First-principles data

formula & system & functional & remark & log10 of the rate constant in s⁻¹ from the adsorbed state at 300 °C & log10 of the rate constant in s⁻¹ from the adsorbed state at 400 °C \\
\hline
α-cristobalite SiO$_{2}$(101) surface with a single-silanol density of 4.9 nm⁻² & reaction O-SbBr2* + H2O → O-SbBr(OH)* + HBr (co-reactant's ligand exchange; following O-H* + SbBr3 → O-SbBr2* + HBr; the grafted Sb is bonded to one O of the surface), 1.63 nm² supercell & transition-state theory on ωB97M-V//r²SCAN+rVV10 with a CCSD(T) cluster correction & r2SCAN+rVV10 missed its lab check on barriers; a barrierless path may exist; a lower path may exist; the products lie above the transition state & 4.1 & 5.2 \\